First-principles data

| crystal | symmetry | functional | remark | result |
|---|---|---|---|---|
| Pd₃Tl₂SeS | R3m | MACE-MPA-0 (machine-learned potential) | - | G_Hill 13.04 GPa; Hill-averaged Young's modulus 34.96 GPa; single-crystal elastic constant C11 57.81 GPa; single-crystal elastic constant C12 32.10 GPa; single-crystal elastic constant C13 23.09 GPa; single-crystal elastic constant C33 57.05 GPa |
| PtO2F | C2221 | r2SCAN meta-GGA | - | ΔEf -0.4 eV per atom |
| Ta₂VSnSe₈ | P3m1 | r2SCAN+rVV10 | doubtful: it includes the strain energy of another functional's geometry | ΔEf -0.7 eV per atom |
| UFe₄Al | F-43m | MACE-MPA-0 (machine-learned potential) | - | volume per atom 14 Å³ per atom |